Simulation summary

When La at the Sn position (La_Sn) in cassiterite (tin(IV) oxide) (charge -1, no free-carrier scattering, 1e20 defects/cm³) is calculated with PBEsol (partly with r²SCAN force constants) + T-matrix and Boltzmann transport (remark: the same calculation in r2SCAN missed its lab check on dopants that give free carriers), the mode-averaged phonon scattering rate at 1.5 THz due solely to defect-induced mass disorder is 0.032 ns⁻¹, the mode-averaged phonon scattering rate at 2 THz due solely to defect-induced mass disorder is 0.14 ns⁻¹, the mode-averaged phonon scattering rate at 3 THz due solely to defect-induced mass disorder is 2.2 ns⁻¹, the mode-averaged phonon scattering rate at 4 THz due solely to defect-induced mass disorder is 2.2 ns⁻¹, the mode-averaged phonon scattering rate at 6 THz due solely to defect-induced mass disorder is 1.6 ns⁻¹ and the mode-averaged phonon scattering rate at 8 THz due solely to defect-induced mass disorder is 3.0 ns⁻¹.
We ran r²SCAN + T-matrix and Boltzmann transport on Ru at the Al position (Ru_Al) in w-aluminium nitride (charge -2, 3 unpaired electrons, no free-carrier scattering, 1e20 defects/cm³) (remark: this method missed its lab check on dopants that give free carriers; leaves out scattering by the defect's spin or reorientation) and found that its mode-averaged phonon scattering rate at 2 THz due solely to defect-induced mass disorder is 1.1 ns⁻¹, its mode-averaged phonon scattering rate at 3 THz due solely to defect-induced mass disorder is 8.9 ns⁻¹, its mode-averaged phonon scattering rate at 4 THz due solely to defect-induced mass disorder is 64 ns⁻¹, its mode-averaged phonon scattering rate at 6 THz due solely to defect-induced mass disorder is 180 ns⁻¹, its mode-averaged phonon scattering rate at 8 THz due solely to defect-induced mass disorder is 59 ns⁻¹ and its mode-averaged phonon scattering rate at 12 THz due solely to defect-induced mass disorder is 65 ns⁻¹.
When Cr at the Al position (Cr_Al) in zinc-blende aluminum monophosphide [#216] (charge +1, 2 unpaired electrons, no free-carrier scattering, 1e20 defects/cm³) is calculated with HSE06 (partly with r²SCAN force constants) + T-matrix and Boltzmann transport (remark: the same calculation in r2SCAN missed its lab check on dopants that give free carriers; leaves out scattering by the defect's spin or reorientation), the mode-averaged phonon scattering rate at 1 THz due solely to defect-induced mass disorder is 0.031 ns⁻¹, the mode-averaged phonon scattering rate at 1.5 THz due solely to defect-induced mass disorder is 0.19 ns⁻¹, the mode-averaged phonon scattering rate at 2 THz due solely to defect-induced mass disorder is 0.79 ns⁻¹, the mode-averaged phonon scattering rate at 3 THz due solely to defect-induced mass disorder is 12 ns⁻¹, the mode-averaged phonon scattering rate at 4 THz due solely to defect-induced mass disorder is 37 ns⁻¹ and the mode-averaged phonon scattering rate at 6 THz due solely to defect-induced mass disorder is 22 ns⁻¹.